{"compound": "TiScSbO6", "space_group": "P-31c", "system": "substitutional Si on the Sb site (Si_Sb), in the growth that favours it most", "method": "r2SCAN with HSE06 band edges", "formation energy with the Fermi level at midgap [eV]": 1.32}
{"compound": "Hf2ON2", "space_group": "I4/mmm", "system": "H interstitial (H_i), in the growth that favours it most", "method": "r2SCAN with HSE06 band edges", "formation energy with the Fermi level at midgap [eV]": 1.15}
{"compound": "Al2Cu2TeSe3", "space_group": "C2", "system": "substitutional Si on the Al site (Si_Al), in the growth that favours it most", "method": "r2SCAN with HSE06 band edges", "formation energy with the Fermi level at midgap [eV]": 1.10}
{"compound": "Sr3B6O11F2", "space_group": "P2_1", "system": "vacant F site (Va_F), site 2a at 0.34 0.44 0.9, in the growth that favours it most", "method": "r2SCAN with HSE06 band edges", "remark": "further charges may be stable", "formation energy with the Fermi level at midgap [eV]": 0.22}